Computed values

According to OFR2, DyFe3B2 [P6/mmm] has a total magnetic moment per atom of 1.33 Bohr magnetons per atom.
According to PBEsol, Tl2MnSiS4 [I-42m] (on the lattice of Tl2MnSiSe4) has an electron band mass of 0.32 mₑ.
At the r2SCAN level, NaInSbH [P63mc] shows an electron band mass of 0.09 mₑ.
According to PET-MAD-S 1.6 (machine-learned potential), Ga3AlPSb3 [Pmm2] has a cell volume per atom of 26.6 Å³ per atom.
At the evGW0@r2SCAN level, sodium carbide [Immm] shows a theoretical band gap Eg of 6.39 eV.
According to PBEsol, Y3Sc3RhPbSi [P-6] (remark: doubtful: the average over energy may be far from the value at the Fermi level itself, and can even change the other way) has a D(E) averaged from about 0.2 eV below to about 0.2 eV above EF of 1.024 states/eV per atom.
At the OFR2 level, MgTaAu6 [P4/mmm] shows a theoretical band gap Eg of 0.00 eV.
According to HISS, Mg2RhAl [P63/mmc] has a D(E) averaged from about 0.2 eV below to about 0.2 eV above EF of 0.454 states/eV per atom.
According to PET-OMAD-S (machine-learned potential), HfZrCu2Ga2 [P-6m2] (P-6m2 order with 25% unlike pairs) has an enthalpy of formation of -0.46 eV per atom.
According to PBEsol, Si3Ge2Sn [I-4m2] has a lowest ω_opt(Γ) (< 0 if imaginary) of 62.61 cm^-1.
At the PBEsol level, NaNCO [R3m] (remark: without LO-TO splitting) shows a top zone-centre optical mode of 2268 cm^-1.
At the LDA level, CaInBr3 [Pnma] shows a harmonic average of the effective mass of holes over crystal directions of 0.793 mₑ.